At the DFT-r2SCAN level, the CdPt$_{3}$O$_{6}$ (021) surface (Cmmm) (remark: on (021), with the saddle 1.11 eV below the gas) shows an energy barrier for dissociative chemisorption of H$_{2}$O(g) with the chosen functional of 0.00 eV.